[HSE06+D3] SrSb4O6Br2 in I4/mmm, biaxially strained by +1.5% in the (001) plane: calculated smallest direct gap = 1.459 eV, energy relative to the unstrained cell = 4.757 meV/atom, mean in-plane stress, positive in tension = 2.846 GPa
[DFT-PBEsol] Sc4IrAg2Zn in R-3m, at 4 gigapascals: volume = 17.6 Å³ per atom
[r2SCAN+rVV10] Ta2Nb3Pd in Cmmm: formation energy = -0.08 eV per atom
[DFT-PBEsol] MgCo2Pb in P4/mmm: density = 9.990 g/cm³, mean distance to the nearest neighbour = 2.670 Å, lattice constant a = 4.183 Å, lattice constant c = 3.319 Å, mean distance from the Pb site to its 14 nearest neighbours = 2.845 Å
[DFT-HSE06] NaAc2FeS6 in Fm-3m: density of states within about 0.2 eV of the Fermi level = 0.128 states/eV per atom, spin polarisation near the Fermi level = 0.87 %, largest spin moment on one atom = 3.148 μB
[BEEF-vdW] CaCo5 in P6/mmm: volume = 14.2 Å³ per atom
[DFT-r2SCAN] KBaI2Br in P4/mmm, at 1.5 GPa: density = 3.286 g/cm³, mean distance to the nearest neighbour = 3.403 Å, shortest distance from Ba to another atom = 3.016 Å
[SCAN] Li2SrCrO4 in I-42m (remark: doubtful): hole mass (harmonic mean over directions) = 5.280 m_e
[DFT-PBEsol] Pd8Mn in I4/mmm, collinear AFM, moments changing sign from one (110) plane to the next: magnetic moment = 0.00 μB per atom
[AM05] MnCoPd2Ni2 in P2/m: magnetic moment = 1.18 μB per atom
[GW (G0W0@PBEsol)] Sr2GeF8 in C2/m: calculated band gap = 9.47 eV
[OFR2] NpAu2Sn2 in I4/mmm (remark: not the ground state): density of states within about 0.2 eV of the Fermi level = 1.073 states/eV per atom, spin polarisation near the Fermi level = 73.15 %, largest spin moment on one atom = 4.058 μB